{"formula": "bare Ru(10-10) slab", "case": "reaction HfCl4 → HfCl3* + Cl*, 0.92 nm² surface unit cell", "xc": "r²SCAN+rVV10", "remark": "this method missed its lab check on barriers; r2SCAN+rVV10's magnetism here may be an artefact", "ΔE‡ (from the adsorbed state) [eV]": 0.27, "transition-state energy relative to the separated reactants [eV]": -4.08}
{"formula": "hydroxylated monoclinic HfO2(-111) with terminal and bridging OH densities of 2.3 and 2.3 nm⁻² respectively", "case": "band of the wag of CH2 bonded to C and Zn (mixed with the rock of CH3 bonded to C; one mode per cell) at the reacting site after the step O-H* + ZnEt2 → O-ZnEt* + C2H6, 1.3 nm² supercell", "xc": "r²SCAN+rVV10", "remark": "not checked against measurements; the product may have lower forms", "infrared intensity per cell for polarization perpendicular to the surface [km/mol]": 1.4}
{"formula": "gaseous GeF2(NH2)", "case": "name: amidodifluorogermanium", "xc": "ωB97X-D3(BJ)", "zero point energy (ZPE) [eV]": 0.813, "lowest harmonic vibrational frequency [cm⁻¹]": 108, "maximum harmonic vibrational wavenumber [cm⁻¹]": 3654}
{"formula": "TiO2 (amorphous)", "case": "one He atom, most stable site in a single supercell, center 2.32 Å from the nearest unperturbed host atom, shortest guest–host distance d(He–O) = 2.40 Å, static", "xc": "r²SCAN+rVV10", "remark": "a learned potential made the glass", "highest harmonic frequency of the guest (host atoms fixed) [cm⁻¹]": 350, "2nd highest harmonic frequency of the guest (host atoms fixed) [cm⁻¹]": 280, "3rd highest harmonic vibrational wavenumber of the guest in the rigid glass [cm⁻¹]": 190}
{"formula": "Rh(111) (clean surface)", "case": "Ru atom (bonded to 7 C, and to 3 Rh of the surface) of intact adsorbed Ru(EtCp)2, adsorbate coverage of 1.01 per nm²", "xc": "RPBE ΔSCF on r²SCAN+rVV10 geometries", "remark": "its lab check passed, but had no case like this; partly dissociated, with a bond stretched by over 18%; its calibration, in a metal, may not carry over; less sure for a transition metal in a compound", "Ru 3d5/2 binding energy (referenced to the Fermi level, calibrated to one measured line) [eV]": 279.87}
{"formula": "two-atom system of uncharged Si and La in free space", "case": "pair energy minus the sum of the isolated-atom energies, lowest state found", "xc": "scalar-relativistic PBE0", "remark": "not checked against measurements", "E_int at R = 0.25 Å [eV]": 8254.4, "E_int at R = 0.3 Å [eV]": 5483.0, "E_int at R = 0.35 Å [eV]": 3722.4, "E_int at R = 0.4 Å [eV]": 2595.5, "E_int at R = 0.45 Å [eV]": 1874.9, "E_int at R = 0.5 Å [eV]": 1398.6}
{"formula": "unpassivated MgO(100) surface", "case": "reaction Mg* + 2 HCl(g) + NH3(g) → Mg vacancy holding 2 H + MgCl2(NH3)(g) at a top Mg atom (originally bonded to 5 O), surface unit cell of 1.41 nm²", "xc": "r²SCAN+rVV10", "remark": "not checked against measurements", "overall reaction energy per atom removed [eV]": -0.26}
{"formula": "gaseous AlMe(NiPr2)⁺", "case": "singlet, cation of: (diisopropylamido)(methyl)aluminium", "xc": "ωB97X-D3(BJ)", "distance from the aluminum centre to a ligand carbon atom [Å]": 1.906, "aluminum–nitrogen distance [Å]": 1.726, "C–Al–N interatomic angle [degrees]": 179}
{"formula": "In-Ga-Zn oxide (amorphous, 10:1:1 metal atomic ratio)", "case": "Ga atom (bonded to 4 O at 1.82 to 1.86 Å), melt-quench model no. 2, without defects", "xc": "r²SCAN with semicore states", "remark": "such values missed their lab check; a learned potential made the glass", "quadrupole interaction constant C_Q of the ⁷¹Ga nucleus [MHz]": 11.4}
{"formula": "Pd3Ga7", "sg": "Im-3m", "case": "r2SCAN structure", "xc": "DFT (PBEsol)", "G/A (ballistic) across (001) [×10¹⁵ S/m²]": 0.453, "G/A (ballistic) across (110) [×10¹⁵ S/m²]": 0.419, "G/A (ballistic) across (111) [×10¹⁵ S/m²]": 0.430}
{"formula": "α-cristobalite SiO2(101) with 4.9 single silanols per nm²", "case": "band of the Si-O stretch of O bonded to two Si (mixed with the O-Si stretch of SiH3 bonded to O; one mode per cell) at the reacting site after the step O-H* + SiH3(NiPr2) → O-SiH3* + HNiPr2, 1.6 nm² cell", "xc": "r²SCAN+rVV10", "remark": "the product may have lower forms", "d_avg of the bonds involved in the stretching mode [Å]": 1.609, "bond-parallel Cartesian force constant k_∥ between the two bonded atoms [eV/Å²]": 27.3, "proportion of the band due to the named motion [%]": 43}
{"formula": "TiSi2O6 (amorphous)", "case": "reaction Ti-O + H2O → Ti-OH + H-O of one molecule with one Ti-O bond, at a 1.8 Å scissile bond chosen as representative, where the attacked titanium has 5 O ligands and the leaving oxygen binds 1 Si and 1 Ti at 123° to the bond", "xc": "r²SCAN+rVV10", "remark": "a learned potential made the glass; other bonds change too; the attacked bond doesn't fully break", "change in zero-point energy on reaction (from the free molecule and the empty glass) [eV]": 0.10}
{"formula": "amorphous InGaZnO4 cooled from the melt at 3 K/ps", "case": "O atom (bonded to 2 In and 1 Ga; to 2 In and 2 Ga without the defect; 3.07 Å from the defect) at an O vacancy holding one H (charge +1; as H on metal; the missing O was bonded to 1 In, 1 Ga and 2 Zn; nearest metals Zn at 1.7 Å, Zn at 1.8 Å, Ga at 2.1 Å, In at 3.0 Å and Zn at 3.2 Å)", "xc": "HSE06 on r²SCAN geometries", "remark": "such values missed their lab check; a learned potential made the glass; includes a lasting rearrangement of the glass", "¹⁷O quadrupolar coupling constant C_Q [MHz]": -4.27}
{"formula": "gas-phase ion-pair formation e⁻ + SnH(OMe)2 → SnH(OMe)⁻ + OCH3⁺ (rearranged) + e⁻", "xc": "r²SCAN-D4//ωB97X-D3(BJ)", "remark": "not checked against measurements", "minimum energy thermochemically required for the reaction at 0 K [eV]": 8.19}
{"formula": "bare Mo(110) slab", "case": "reaction [C5HF6O2]* + MoO2Cl2 → Cl* + [C5HF6O2]MoO2Cl* at a full inhibitor layer of hexafluoroacetylacetone (enol) (bound by Hhfac → C5HO2F6* + ½ H2; 2.6 per nm²), surface cell area 1.54 nm², p = 10 Pa", "xc": "transition-state theory on rev-vdW-DF2//r²SCAN+rVV10", "remark": "not checked against measurements; no saddle was found; the product can fall back, so it assumes a further step that takes 1 s; the products lie above the transition state; with estimated vibrations", "log10 of the net rate per site in s⁻¹ at 250 °C, for this reaction in the absence of competing ones": -23.2, "log10 of the net rate per site in s⁻¹ at 400 °C, for this reaction in the absence of competing ones": -21.2, "log10 of the net rate per site in s⁻¹ at 550 °C, for this reaction in the absence of competing ones": -19.9}
{"formula": "two-atom system of uncharged C and Rb in free space", "case": "pair energy minus the sum of the isolated-atom energies, lowest state found", "xc": "scalar-relativistic MP2", "remark": "not checked against measurements", "E_int at R = 1.5 Å [eV]": 5.090, "E_int at R = 1.6 Å [eV]": 3.411, "E_int at R = 1.8 Å [eV]": 1.428, "E_int at R = 2 Å [eV]": -0.371, "E_int at R = 2.2 Å [eV]": -1.454}
{"formula": "amorphous In-Ga oxide (In:Ga = 1:1)", "case": "O atom (neighbours Ga at 1.88 Å (which has 4 O), Ga at 1.89 Å (4 O), In at 2.08 Å (5 O); 2.37 Å from the defect) at interstitial H (charge -1; as H on metal; nearest metals Ga at 1.7 Å, Ga at 2.2 Å, In at 2.3 Å, In at 2.9 Å and Ga at 3.1 Å)", "xc": "LAK on r²SCAN geometries", "remark": "such values missed their lab check; a learned potential made the glass; usually not the lowest form at this charge; includes a lasting rearrangement of the glass", "¹⁷O quadrupolar coupling constant C_Q [MHz]": 4.45, "quadrupolar asymmetry": 0.64}
{"formula": "single Rh atom on a pristine 2D GaS sheet, one monolayer thick and freestanding", "xc": "HSE06+rVV10 on r²SCAN+rVV10 geometries", "remark": "not checked against measurements; may not be converged", "through-sheet diffusion barrier from the deepest site [eV]": 2.72}
{"formula": "hydroxylated monoclinic ZrO2(-111), with 4.5 bridging OH per nm²", "case": "reaction O-H* + MoCl5 → O-MoCl4* + HCl at a full inhibitor layer of butylphosphonic acid (bound by BuPO3H2 + OH* → PC4H10O3* + H2O; 4.5 per nm²), less one molecule per cell,, 1.33 nm² cell, gas at 10 Pa", "xc": "transition-state theory on rev-vdW-DF2//r²SCAN+rVV10", "remark": "not checked against measurements; an unconfirmed saddle; the reference layer relaxed to a lower form; with estimated vibrations", "log10(k/s⁻¹) from the adsorbed state at 400 °C": -0.2}
{"formula": "the gas-phase dissociative ionization e⁻ + V(O)H2 → V(O)H + H⁺ + 2 e⁻", "xc": "PBE0-D3(BJ)//ωB97X-D3(BJ)", "remark": "not checked against measurements", "minimum energy thermochemically required for the reaction at 0 K [eV]": 15.92}
{"formula": "an adatom of H on free-standing monolayer 2H-MoSe2", "xc": "r²SCAN+rVV10", "remark": "the same atoms are lower as another defect; not checked against measurements", "uncharged-defect formation energy (μ from H2 gas) [eV]": 1.73}
{"formula": "SiH2CH2CHCH2(ads) → SiHCH2CHCH2(ads) + H(ads) on Si-terminated CoSi2(111)", "xc": "harmonic transition-state theory on r²SCAN+rVV10//rev-vdW-DF2", "remark": "the same calculation in rev-vdW-DF2 missed its lab check on barriers", "lg(k_fwd/s⁻¹) at 200 °C": 10.0, "lg(k_fwd/s⁻¹) at 300 °C": 10.5, "lg(k_fwd/s⁻¹) at 400 °C": 10.9, "log10 of the reverse rate constant in s⁻¹ at 300 °C, per site at unit coverages": 7.6}
{"formula": "O vacancy near the interface of a SiO2 layer on the polar faces of GaN", "case": "SiO2/GaN interface #1 (Ga-polar, (0001)), 4.4 Å on the amorphous SiO2 side, bonded to 2 Si", "xc": "hybrid DFT (HSE06)", "remark": "one site in one model; one charge is only metastable; the defect moves or rebonds away from this site; a nearby site is lower; a lower state of another sort isn't counted; not converged with the cell's size; this method missed its lab check; includes rebonding", "E_T,vert(+1→+2) − E_V(GaN) [eV]": 0.72, "mass-weighted distortion ΔQ (+2/+1) [amu^½ Å]": 17.9}
{"formula": "near-interfacial V_O defect containing 2 added H atoms, a-Al2O3 on a-InGaZnO4", "case": "at a depth of 1.4 Å in amorphous Al2O3 from interface 2", "xc": "DFT (r2SCAN)", "remark": "one site in one model; one charge is only metastable; the same calculation in HSE06 missed its lab check", "(+2/0) charge transition level above the a-InGaZnO4 VBM [eV]": 2.84}
{"formula": "zinc-blende BP", "sg": "F-43m, cubic", "case": "C replacing B", "xc": "r²SCAN with HSE06 band edges", "remark": "may be too deep; only probably shallow; this method missed its lab check", "(+/0) thermodynamic transition level above the valence band edge [eV]": 1.88, "(+/0) thermodynamic transition level below the conduction band edge [eV]": 0.08}
{"formula": "dissociation of [Zn(C2H4NO2)(H2O)4]⁺ into [Zn(C2H4NO2)(OH)(H2O)3] and H⁺ in aqueous solution", "case": "ligand, in any protonation state: glycinate", "xc": "PBE0-D3(BJ)/SMD//B3LYP-D4 with no outer waters and a literature proton hydration energy", "remark": "the same calculation in ωB97M-V/SMD missed its lab check; the method's mean absolute error on like measurements is 4.1 log units", "acid dissociation constant (pKa) at 25 °C": 12.0}
{"formula": "gas-phase electron-impact dissociative ionization e + Fe(CO)4(OH2) → Fe(CO)3(OH2)⁺ + CO + 2e", "xc": "r²SCAN-D4//ωB97X-D3(BJ)", "remark": "not checked against measurements; the double hybrid and the other functionals disagree; a ground state's spin is unsure", "minimum energy thermochemically required for the reaction at 0 K [eV]": 8.54}
{"formula": "TS3 for Si–N cleavage in Si(NH2)F2-N(SiH3)2 (Si3N4 cluster model) by HF2⁻ in water", "case": "3 further explicit waters, etchant at 1 mol/L, associative path; at this point: Si-O forms", "xc": "ωB97M-V/SMD//B3LYP-D4", "WBI of the Si–N bond to the leaving group": 0.70, "intrinsic atomic orbital partial charge on the central silicon atom [e]": 1.94, "leaving N atom charge (IAO) [e]": -1.34, "Si-O WBO (bond being formed)": 0.06}
{"formula": "Os2LuSi2", "sg": "I4/mmm, tetragonal", "case": "relaxed using the r2SCAN functional", "xc": "DFT (PBEsol)", "resistivity–mean free path product for transport along a, constant-λ approximation [×10⁻¹⁶ Ω m²]": 13.1, "resistivity–mean free path product for transport along c, constant-λ approximation [×10⁻¹⁶ Ω m²]": 9.47, "resistivity times electron mean free path (same λ for all states, from the directional mean of the conductivity) [×10⁻¹⁶ Ω m²]": 11.6}
{"formula": "pristine (100) surface of TiN", "case": "reaction [CH3O]* + Mo(NtBu)2(NMe2)2 → NMe2* + [CH3O]Mo(NtBu)2(NMe2) (Mo(NtBu)2(NMe2)2 = bis(tert-butylimido)bis(dimethylamido)molybdenum) at a full inhibitor layer of trimethoxy(propyl)silane (bound by Si(nPr)(OMe)3 → SiC5H13O2* + CH3O*; 1.7 per nm²), surface cell area 1.78 nm², p = 10 Pa", "xc": "transition-state theory on rev-vdW-DF2//r²SCAN+rVV10", "remark": "not checked against measurements; a higher saddle may lie on the way; an unconfirmed saddle; its electronic state is in doubt; with estimated vibrations", "k_B T² d ln k/dT for the reaction from the adsorbed state at 250 °C [eV]": 1.94, "log10(k/s⁻¹) from the adsorbed state at 250 °C": -10.1}
{"formula": "CH3CH(ads) → CH2CH(ads) + H(ads) on Si-terminated NbSi2(10-12)", "xc": "RPBE//rev-vdW-DF2", "reaction barrier measured from the adsorbed reactant [eV]": 0.63}
{"formula": "two-atom system of uncharged N and Na in free space", "case": "lowest state found, impact parameter b = 0, vs. E_cm", "xc": "scalar-relativistic r²SCAN", "remark": "not checked against measurements", "distance of closest approach at 1 eV [Å]": 1.616, "distance of closest approach at 3 eV [Å]": 1.474, "distance of closest approach at 10 eV [Å]": 1.194, "distance of closest approach at 30 eV [Å]": 0.895, "distance of closest approach at 100 eV [Å]": 0.639, "distance of closest approach at 300 eV [Å]": 0.4516}